According to r2SCAN+rVV10, LaBiSb2O8 (space group C2) has a volume per atom of 13.0 Å³ per atom.
At the r2SCAN+rVV10 level, barium manganese antimonide (BaMn2Sb2) (space group I4/mmm) shows a volume per atom of 27.6 Å³ per atom.
At the DFT (PBEsol) level, intermetallic LiTaPd2 (space group I4/mmm) shows a volume per atom of 14.5 Å³ per atom.
According to DFT (r2SCAN), zirconium palladium germanide (ZrPd2Ge2) (space group I4/mmm) has a volume per atom of 17.0 Å³ per atom.
According to DFT (r2SCAN), ZrZnIn2 (space group P4/mmm) has a volume per atom of 20.0 Å³ per atom.
At the DFT (r2SCAN) level, intermetallic CsAgPb3 (space group I4mm) shows a volume per atom of 34.0 Å³ per atom.
According to r2SCAN+rVV10, CuInSnTe4 (space group I-4) has a volume per atom of 32.5 Å³ per atom.
According to DFT (r2SCAN), intermetallic Co3Cu2Be2Ga2 (space group I4/mmm) has a volume per atom of 10.5 Å³ per atom.